Simulation summary

Compound	Symmetry	Case	Method	Remark	Result
MoAs2	C2/m	(110) slab, t_film = 9.1 Å	DFT (PBEsol)	-	DOS within ~0.2 eV of E_F 0.605 states/eV per atom
Y6Rh5Cu	Cmmm	(010) slab, t_film = 21.5 Å	HISS	-	DOS within ~0.2 eV of E_F 0.439 states/eV per atom
Sc3Se2S2	C2/m	-	mTASK	-	DOS within ~0.2 eV of E_F 0.266 states/eV per atom
Sr3Ga4	Immm	(100) slab, t_film = 8.6 Å	DFT (PBEsol)	-	DOS within ~0.2 eV of E_F 0.747 states/eV per atom
MoMnGaC	P-3m1	(11-20) surface, 7.4 Å film	r2SCAN+rVV10	-	DOS within ~0.2 eV of E_F 0.519 states/eV per atom; spin polarization around the Fermi energy -2.35 %; maximum spin magnetic moment on a single atom 3.168 Bohr magnetons
Ba6NO3F2	C2/m	(010) slab, t_film = 11.7 Å	hybrid DFT (HSE06)	-	DOS within ~0.2 eV of E_F 0.305 states/eV per atom
Ba2Ag3Se2S2	I4/mmm	(100) slab, t_film = 9.5 Å	BEEF-vdW	-	DOS within ~0.2 eV of E_F 0.281 states/eV per atom
NiSi2	-	slab cut parallel to the (311) plane, roughly 15 Å in thickness, outermost Si sites occupied by Sn	DFT (r2SCAN)	-	DOS within ~0.2 eV of E_F 0.179 states/eV per atom
Zr4AlAs	P4/mcc	(101) slab, t_film = 8.4 Å	r2SCAN+SOC	-	DOS within ~0.2 eV of E_F 0.806 states/eV per atom
CaIr2GaSi	-	slab cut parallel to the (100) plane, approximately 8 Å thick, indexed in the ordered unit cell, with Sr on the outermost Ca sites	hybrid DFT (HSE06)	doubtful	DOS within ~0.2 eV of E_F 0.312 states/eV per atom
V3Ru	Fm-3m	(110) surface, 4.2 Å film	DFT (r2SCAN)	doubtful	DOS within ~0.2 eV of E_F 0.951 states/eV per atom
ZrNb2CrC4	R3m	-	DFT (r2SCAN)	-	DOS within ~0.2 eV of E_F 0.272 states/eV per atom; spin polarization around the Fermi energy 12.38 %; maximum spin magnetic moment on a single atom 2.260 Bohr magnetons
Cd6SSe5	Cmmm	(100) slab, t_film = 8.4 Å	MS0	-	DOS within ~0.2 eV of E_F 0.148 states/eV per atom
Sc4AgZn	P4/mmm	(110) slab, t_film = 9.2 Å	DFT (PBEsol)	-	DOS within ~0.2 eV of E_F 1.433 states/eV per atom
Cu3Sn	P63/mmc	(11-20) surface, 8.2 Å film	r2SCAN+SOC	-	DOS within ~0.2 eV of E_F 0.397 states/eV per atom
PtPd2Te3Se3	R3	-	r2SCAN+rVV10	-	DOS within ~0.2 eV of E_F 0.406 states/eV per atom